Experimentally, GeO2 (quartz type, P3121) has a formation enthalpy of -131.7 kcal/mol, or -1.904 eV/atom.
Task: estimate the r²SCAN result for GeO2 (space group #15).
Answer: E_form -1.8 eV/atom

Q: What does SCAN give for MoLaN3 (space group #40) (remark: doubtful: it includes the strain energy of another functional's geometry)?
A: The E_form is -1.1 eV/atom.

Task: estimate the BLYP result for ordered Sc0.5In0.5N (space group #59) (remark: doubtful: it includes the strain energy of another functional's geometry).
Answer: E_form -0.9 eV/atom

Q: What does LDA give for AgSr2P (space group #166)?
A: The E_form is -0.6 eV/atom.

Q: What does r²SCAN give for NbHfP2 (space group #160)?
A: The E_form is -1.1 eV/atom.

Task: estimate the LDA result for Rh2IrRuCa4N4 (space group #69) (remark: doubtful: it includes the strain energy of another functional's geometry).
Answer: E_form -0.9 eV/atom

Q: What does PBEsol give for Ga2Ag3Ca (space group #191)?
A: The E_form is -0.3 eV/atom.

Q: What does r2SCAN+rVV10 give for PbIn2GeTe2 (space group #8)?
A: The E_form is -0.2 eV/atom.